Simulation summary

We ran MACE-MPA-0 (machine-learned potential) on Ba2ZrTiO6 in P4/mmm (-1% uniaxial strain along [110]) and found that its strain energy is 1.054 meV atom⁻¹ and its tension-positive uniaxial stress is -2.364 GPa.
When Au3Cu2Ag3 in P-4m2 (+3% biaxial strain in the (001) plane, other dimensions held) is calculated with EAM (force field), the strain energy is 23.56 meV atom⁻¹ and the mean in-plane stress σ∥ (positive = tensile) is 7.301 GPa.
We ran MACE-MPA-0 (machine-learned potential) on Ga3AlAsSb3 in P3m1, #156 (+2% biaxial strain in the (10-10) plane) and found that its strain energy is 6.918 meV atom⁻¹ and its mean in-plane stress σ∥ (positive = tensile) is 1.905 GPa.
We ran r²SCAN on Sr3Hf2ZrO9 (strontium hafnium zirconium oxide) in P4/mmm, #123 (+1.5% biaxial strain in the (001) plane) and found that its strain energy is 7.336 meV atom⁻¹ and its mean in-plane stress σ∥ (positive = tensile) is 5.671 GPa.
We ran optB88-vdW on ZrWMo2S8 in Pmm2 (+2% uniaxial strain along [100]) and found that its strain energy is 4.045 meV atom⁻¹ and its tension-positive uniaxial stress is 3.183 GPa.
We ran GFN1-xTB (tight binding) on a sheet of ZrMoS4 (+3.6% biaxial strain in its plane) and found that its strain energy is 26.75 meV atom⁻¹ and its mean in-plane 2D stress (positive = tensile) is 3.186 N/m.
We ran MACE-MPA-0 (machine-learned potential) on GeBiSbTe4 in R3m, #160 (+2% biaxial strain in the (0001) plane) and found that its strain energy is 3.108 meV atom⁻¹ and its mean in-plane stress σ∥ (positive = tensile) is 0.759 GPa.
When alpha-Ga2O3 in R-3c (+2.4% uniaxial strain along [0001], other dimensions held) is calculated with PBE, the strain energy is 5.459 meV atom⁻¹ and the tension-positive uniaxial stress is 7.423 GPa.
When FePtPdNi in Pmmm (-1.2% biaxial strain in the (010) plane) is calculated with EAM (force field), the strain energy is 2.162 meV atom⁻¹ and the mean in-plane stress σ∥ (positive = tensile) is -2.296 GPa.
We ran LDA on TiSiC2 in P3m1, #156 (+1.6% biaxial strain in the (11-20) plane) and found that its strain energy is 5.560 meV atom⁻¹ and its mean in-plane stress σ∥ (positive = tensile) is 5.042 GPa.
We ran MACE-MPA-0+D3(BJ) (machine-learned potential) on CsAu3Se2 (cesium gold selenide) in P-3m1, #164 (-0.75% biaxial strain in the (10-10) plane) and found that its strain energy is 0.270 meV atom⁻¹ and its mean in-plane stress σ∥ (positive = tensile) is -0.188 GPa.
We ran PBE on phi-AgIn2 in I4/mcm, #140 (+2.4% biaxial strain in the (100) plane) (remark: doubtful) and found that its strain energy is 6.514 meV atom⁻¹.
When WMo3Se3S3Te2 in Pm, #6 (+1.5% biaxial strain in the (001) plane) is calculated with MACE-MPA-0+D3(BJ) (machine-learned potential), the strain energy is 5.566 meV atom⁻¹ and the mean in-plane stress σ∥ (positive = tensile) is 2.805 GPa.
When Rb2CsScF6 in I4/m (+1.2% biaxial strain in the (110) plane) is calculated with PET-MAD-S 1.6+D3(BJ) (machine-learned potential), the strain energy is 1.200 meV atom⁻¹ and the mean in-plane stress σ∥ (positive = tensile) is 0.812 GPa.
We ran PET-OMat-S (machine-learned potential) on orthorhombic tridymite (SiO2) in C2221, #20 (-0.8% biaxial strain in the (100) plane) and found that its strain energy is 0.647 meV atom⁻¹ and its mean in-plane stress σ∥ (positive = tensile) is -0.777 GPa.
We ran r2SCAN+D3(BJ) on Ga2PAs in P3m1, #156 (-2% biaxial strain in the (10-10) plane) and found that its strain energy is 10.60 meV atom⁻¹ and its mean in-plane stress σ∥ (positive = tensile) is -4.038 GPa.